- Ir7Ga in Fm-3m: GGA-PBEsol (remark: without LO-TO splitting) ω_max(Γ) 218 cm^-1
- CoGe6La in P4/mmm: GGA-PBEsol (remark: without LO-TO splitting) ω_max(Γ) 219 cm^-1
- Mo4NiTi5 in P4/mmm: EAM (force field) (remark: without LO-TO splitting) ω_max(Γ) 260 cm^-1
- AlAs4Ga6N3 in Imm2: PET-MAD-S 1.6 (machine-learned potential) (remark: without LO-TO splitting) ω_max(Γ) 518 cm^-1
- Hf4VRuN4 in Cm: MACE-MPA-0 (machine-learned potential) (remark: without LO-TO splitting) ω_max(Γ) 509 cm^-1
- AgAu3Cd10Mg2 in Cm: PET-MAD-S 1.6 (machine-learned potential) (remark: without LO-TO splitting) ω_max(Γ) 247 cm^-1
- AgPtSn6 in R-3: GGA-PBEsol (remark: without LO-TO splitting) ω_max(Γ) 176 cm^-1
- Pd3Ta in Pmmn: PET-OMat-S (machine-learned potential) (remark: without LO-TO splitting) ω_max(Γ) 219 cm^-1
- AlNbO4 in P2_12_12: SevenNet-l3i5 (machine-learned potential) (remark: without LO-TO splitting) ω_max(Γ) 790 cm^-1
- Mn5Sn6 in Immm: GGA-PBEsol (remark: not the ground state; without LO-TO splitting) ω_max(Γ) 205 cm^-1
- MgPt4ScSi2 in Amm2: PET-OMAD-S (machine-learned potential) (remark: without LO-TO splitting) ω_max(Γ) 413 cm^-1
- C2Hf3MoN2 in R-3m: PET-OMat-S (machine-learned potential) (remark: without LO-TO splitting) ω_max(Γ) 648 cm^-1
- Ti2VW3 in P4/mmm: GGA-PBEsol (remark: without LO-TO splitting) ω_max(Γ) 274 cm^-1
- FeRh4 in R-3m: PET-OMat-S (machine-learned potential) (remark: without LO-TO splitting) ω_max(Γ) 264 cm^-1
- C34H20F4O2 in P-1, under an applied pressure of 6 GPa: rVV10 (remark: doubtful: the cell isn't fully relaxed; without LO-TO splitting) ω_max(Γ) 3201 cm^-1
- Ga3Mn5 in I4/mcm: GGA-PBEsol (remark: without LO-TO splitting) ω_max(Γ) 322 cm^-1
- Cu8Ga in I4/mmm: MACE-MPA-0 (machine-learned potential) (remark: without LO-TO splitting) ω_max(Γ) 203 cm^-1
- NiSn5U in P4/mmm: GGA-PBEsol (remark: without LO-TO splitting) ω_max(Γ) 162 cm^-1
- LaSc2ZnN in P4/mmm: HISS (remark: without LO-TO splitting) ω_max(Γ) 425 cm^-1
- Ge3Ta3W in R3m: MACE-MPA-0 (machine-learned potential) (remark: without LO-TO splitting) ω_max(Γ) 165 cm^-1
- ZrVNbSb in I4/mmm: SevenNet-l3i5 (machine-learned potential) (remark: without LO-TO splitting) ω_max(Γ) 283 cm^-1
- IrGe in P21/c: GGA-PBEsol (remark: without LO-TO splitting) ω_max(Γ) 292 cm^-1
- Cs2ScSe4Y in P-3m1: GGA-PBEsol (remark: without LO-TO splitting) ω_max(Γ) 260 cm^-1
- ordered Ti0.75Zr0.25O2 in P-42m: r²SCAN (remark: without LO-TO splitting) ω_max(Γ) 790 cm^-1